Calculated properties

Q: What does RPBE//PBE0-D3(BJ) give for the gas-phase reaction AlH(CH3)F → Al(CH2)F + H2 (remark: not checked against measurements)?
A: The heat of reaction, ΔH, at 298 K is 273.4 kJ/mol.

Task: estimate the r2SCAN-D4//ωB97X-D3(BJ) result for the gas-phase abstraction IrCl(CO)3 + H → Ir(CO)3 + HCl (remark: the same calculation in ωB97M-V missed its lab check on transition metals' reaction enthalpies; strong spin-orbit coupling is left out).
Answer: reaction enthalpy ΔH_r (298 K) -49.0 kJ/mol

Q: What does ωB97M-V//ωB97X-D3(BJ) give for the gas-phase reaction Ru(C2H5)Cp(CO) + SiH3OH → RuH(OSiH3)(C2H5)Cp(CO) (second reactant: a molecular model of a lone silanol, in its smallest model; surface modeled: silica) (remark: not checked against measurements; a species has a lower, rearranged form)?
A: The reaction enthalpy ΔH_r (298 K) is 40.8 kJ/mol, the Gibbs free energy of reaction at 100 °C and 1 bar is 107.3 kJ/mol, the Gibbs free energy of reaction at 200 °C and 1 bar is 125.5 kJ/mol, the Gibbs free energy of reaction at 300 °C and 1 bar is 143.8 kJ/mol and the Gibbs free energy of reaction at 400 °C and 1 bar is 161.9 kJ/mol.

Q: What does ωB97M-V//ωB97X-D3(BJ) give for the protolysis reaction MoF6(g) + (CH3)2NNH2(g) → Mo(CH3N(CH3)NH)F5(g) + HF(g) (remark: this method missed its lab check on transition metals' reaction enthalpies)?
A: The reaction enthalpy ΔH_r (298 K) is -55.9 kJ/mol, the Gibbs free energy of reaction at 100 °C and 1 bar is -46.8 kJ/mol, the Gibbs free energy of reaction at 200 °C and 1 bar is -44.3 kJ/mol, the Gibbs free energy of reaction at 300 °C and 1 bar is -42.0 kJ/mol and the Gibbs free energy of reaction at 400 °C and 1 bar is -39.9 kJ/mol.

Q: What does ωB97M-V//PBE0-D3(BJ) give for the gas-phase reaction ZnHEt → ZnH2 + C2H4 (remark: not checked against measurements)?
A: The ΔrH(298 K) is 101.4 kJ/mol, the ΔG_rxn at 298 K and 1 bar is 65 kJ/mol, the ΔG_rxn at 500 K and 1 bar is 40 kJ/mol and the ΔG_rxn at 700 K and 1 bar is 16 kJ/mol.

Q: What does PBE0-D3(BJ) give for the gas-phase reaction MoBr5 + NH3 → MoBr4(NH2) + HBr (remark: not checked against measurements)?
A: The ΔrH(298 K) is 1.4 kJ/mol and the molar reaction entropy Δ_rS_m at 298 K and 1 bar is -8 J/(mol K).

Task: estimate the PW6B95-D3(BJ)//ωB97X-D3(BJ) result for the gas-phase oxidative addition Rh(C2H4)2(acac) + H2 → RhH2(C2H4)2(acac) (acac: acetylacetonate) (remark: the same calculation in ωB97M-V missed its lab check on transition metals' reaction enthalpies).
Answer: reaction enthalpy ΔH_r (298 K) 43.7 kJ/mol

Task: estimate the ωB97M-V//PBE0-D3(BJ) result for the gas-phase reaction ZnCl(NHtBu) → ZnCl(NH2) + Me2C=CH2 (remark: not checked against measurements).
Answer: ΔrH(298 K) 61.5 kJ/mol, ΔG_rxn at 298 K and 1 bar 10 kJ/mol, ΔG_rxn at 500 K and 1 bar -26 kJ/mol and ΔG_rxn at 700 K and 1 bar -62 kJ/mol

Q: What does ωB97M-V//ωB97X-D3(BJ) give for the gas-phase ligand-exchange reaction CuI + Si2H6 → CuH + SiH3SiH2I (remark: not checked against measurements)?
A: The reaction enthalpy ΔH_r (298 K) is 84.3 kJ/mol, the Gibbs free energy of reaction at 100 °C and 1 bar is 82.2 kJ/mol, the Gibbs free energy of reaction at 200 °C and 1 bar is 81.8 kJ/mol, the Gibbs free energy of reaction at 300 °C and 1 bar is 81.4 kJ/mol and the Gibbs free energy of reaction at 400 °C and 1 bar is 81.0 kJ/mol.

Q: What does CCSD(T)//PBE0-D3(BJ) give for the gas-phase reaction AsMe3 + HF → AsMe2F + CH4?
A: The ΔrH(298 K) is -44.9 kJ/mol.

Q: What does r2SCAN-D4//PBE0-D3(BJ) give for the gas-phase reaction SiMe3(OEt) → SiMe3(OH) + C2H4 (remark: not checked against measurements)?
A: The ΔrH(298 K) is 62.6 kJ/mol.

Q: What does PBE0-D3(BJ) give for the gas-phase reaction TiCl3(NEt2) → TiHCl3 + EtN=CHMe (remark: not checked against measurements)?
A: The ΔrH(298 K) is 227.3 kJ/mol and the molar reaction entropy Δ_rS_m at 298 K and 1 bar is 178 J/(mol K).